[rev-vdW-DF2] Mo(CO)6(a) → Mo(CO)5(a) + CO(a) on the molybdenum (110) surface (remark: this method missed its lab check): energy barrier for the surface reaction from the adsorbed initial state = 0.08 eV, ETS relative to the gas-phase reactant = -4.61 eV
[r2SCAN+rVV10//rev-vdW-DF2] BH2Cl* → BHCl* + H* on Ru(0001) (remark: the same calculation in rev-vdW-DF2 missed its lab check): energy barrier for the surface reaction from the adsorbed initial state = 0.17 eV, ETS relative to the gas-phase reactant = -2.84 eV